Computed values

Task: estimate the PBEsol result for the (100) surface of Sr3Al2Sn2 (Immm) (6.7 Å film).
Answer: density of states within about 0.2 eV of the Fermi level 0.783 states/eV per atom

Q: What does LDA give for trigonal SrSn₂Ge₂ (P-3m1)?
A: The density of states within about 0.2 eV of the Fermi level is 0.273 states/eV per atom.

Q: What does HSE06 give for a thin (110)-oriented layer of Ti₂TaMo₃ (approximately 9 Å thick, with W on the outermost Ti sites)?
A: The density of states within about 0.2 eV of the Fermi level is 0.625 states/eV per atom.

Q: What does optPBE-vdW give for a tetragonal Pd₂ZnIn₂(100) slab (P4/mbm) (6.9 Å thick film) (remark: doubtful)?
A: The density of states within about 0.2 eV of the Fermi level is 0.478 states/eV per atom.

Q: What does optB86b-vdW give for tetragonal RhGa₄ (P-42₁c)?
A: The density of states within about 0.2 eV of the Fermi level is 0.283 states/eV per atom.

Task: estimate the r2SCAN+SOC result for an orthorhombic WAg(100) slab (Cmme) (7.9 Å thick film).
Answer: density of states within about 0.2 eV of the Fermi level 0.430 states/eV per atom

Q: What does PBEsol give for a thin (0001)-oriented layer of Mg₂Sc₃Pd₄ (around 9 Å in thickness, indices relative to the ordered structure's axes)?
A: The density of states within about 0.2 eV of the Fermi level is 0.708 states/eV per atom.

Task: estimate the LDA result for a hexagonal PtAu₃(11-20) slab (P-6m2) (5.6 Å thick film).
Answer: density of states within about 0.2 eV of the Fermi level 0.498 states/eV per atom

Task: estimate the GAM result for the (11-20) surface of TaRuGe (P-6m2) (6.4 Å film).
Answer: density of states within about 0.2 eV of the Fermi level 0.984 states/eV per atom

Task: estimate the MGGAC result for tetragonal ZrTiPdIn (P4mm).
Answer: density of states within about 0.2 eV of the Fermi level 0.996 states/eV per atom and mean Fermi velocity 2.675 10⁵ m/s

Task: estimate the r²SCAN result for the (001) surface of ZrMoSi (Pnma) (8.2 Å film).
Answer: density of states within about 0.2 eV of the Fermi level 0.681 states/eV per atom

Q: What does r2SCAN+D3(BJ)-ATM give for an orthorhombic Ti₆CO₂(001) slab (Pnnm) (4.4 Å thick film)?
A: The density of states within about 0.2 eV of the Fermi level is 0.765 states/eV per atom.

Q: What does PBEsol give for an orthorhombic YSc₄Hf(110) slab (Amm2) (8.3 Å thick film)?
A: The density of states within about 0.2 eV of the Fermi level is 1.913 states/eV per atom.

Task: estimate the r²SCAN result for the (100) surface of SrRhGa (P4/nmm) (13.1 Å film) (remark: doubtful).
Answer: density of states within about 0.2 eV of the Fermi level 0.555 states/eV per atom

Q: What does HSE06 give for a rhombohedral Y₃N₂(11-20) slab (R-3m) (5.2 Å thick film)?
A: The density of states within about 0.2 eV of the Fermi level is 0.555 states/eV per atom.

Task: estimate the rVV10 result for a sheet of ErHCl (R-3m) (2 layers).
Answer: density of states within about 0.2 eV of the Fermi level 2.435 states/eV per atom, spin polarisation near the Fermi level -93.78 % and largest spin moment on one atom 2.540 μB

Task: estimate the MS-PBEl result for RhPtGe (F-43m).
Answer: density of states within about 0.2 eV of the Fermi level 0.340 states/eV per atom and mean Fermi velocity 8.694 10⁵ m/s

Q: What does HSE06 give for the (110) surface of NiSn6Bi (C2/m) (3.4 Å film)?
A: The density of states within about 0.2 eV of the Fermi level is 0.462 states/eV per atom.

Q: What does r²SCAN give for tetragonal Ti₂NiZn₅ (I4/mmm)?
A: The density of states within about 0.2 eV of the Fermi level is 0.658 states/eV per atom, the shear modulus (Hill average) is 49.09 GPa, the Young's modulus (Hill average) is 130.2 GPa, the elastic constant C11 is 174.3 GPa, the elastic constant C12 is 82.08 GPa and the elastic constant C13 is 114.0 GPa.

Task: estimate the r²SCAN result for Ru2NiCuAl4 (I4mm).
Answer: density of states within about 0.2 eV of the Fermi level 0.335 states/eV per atom

Task: estimate the BEEF-vdW result for a tetragonal AgCu₃(110) slab (P4/mmm) (11.4 Å thick film) (remark: doubtful).
Answer: density of states within about 0.2 eV of the Fermi level 0.338 states/eV per atom

Task: estimate the r2SCAN+D3(BJ)+SOC result for Mg5LaAg4 (P4/mmm).
Answer: density of states within about 0.2 eV of the Fermi level 0.470 states/eV per atom

Task: estimate the optB88-vdW result for the (101) surface of Ir2AuSi2 (I4/mmm) (3.5 Å film) (remark: doubtful).
Answer: density of states within about 0.2 eV of the Fermi level 0.294 states/eV per atom

Q: What does PBEsol give for a tetragonal Rh₅Pt(110) slab (P4/mmm) (7.6 Å thick film)?
A: The density of states within about 0.2 eV of the Fermi level is 1.817 states/eV per atom.

Q: What does AM05 give for a tetragonal FePt₂Ni(100) slab (I-4m2) (9.3 Å thick film)?
A: The density of states within about 0.2 eV of the Fermi level is 1.117 states/eV per atom, the spin polarisation near the Fermi level is -46.87 % and the largest spin moment on one atom is 3.225 μB.

Task: estimate the HSE06 result for tetragonal Sc₄ZrPd₅ (P4/mmm).
Answer: density of states within about 0.2 eV of the Fermi level 0.586 states/eV per atom

Task: estimate the PBEsol result for a tetragonal RhSn₄(101) slab (P4/nbm) (8.5 Å thick film).
Answer: density of states within about 0.2 eV of the Fermi level 0.477 states/eV per atom

Q: What does r²SCAN give for a monoclinic Zn₄Ga₅Al₂(100) slab (C2/m) (10.4 Å thick film)?
A: The density of states within about 0.2 eV of the Fermi level is 0.305 states/eV per atom.

Task: estimate the vdW-DF result for CoTi2S4 (C2/m).
Answer: density of states within about 0.2 eV of the Fermi level 0.582 states/eV per atom

Q: What does HSE06 give for SrScPt2Ga2 (P-3m1)?
A: The density of states within about 0.2 eV of the Fermi level is 0.464 states/eV per atom.

Q: What does r2SCAN+SOC give for the (001) surface of MgPd2 (Pnma) (8.1 Å film)?
A: The density of states within about 0.2 eV of the Fermi level is 0.474 states/eV per atom.

Task: estimate the r2SCAN+SOC result for the (10-11) surface of Mg2Sc2Ag3 (R-3m) (8.1 Å film).
Answer: density of states within about 0.2 eV of the Fermi level 0.676 states/eV per atom